r2SCAN + T-matrix and Boltzmann transport predicts that Ga on Si's site in 4H-SiC [P63mc] (4H polytype, hexagonal (h) Si site, charge -1, no free-carrier scattering, 1e20 defects/cm³, 300 K, relaxation-time approximation) (remark: this method missed its lab check on dopants that give free carriers; the defect's scattering is probably a little low) has a phonon frequency f_50 at 50% of the accumulated κ<sub>ph</sub> of 2.7 THz and a cutoff phonon mean free path for 50% accumulation of κ<sub>lat</sub> of 1200 nm.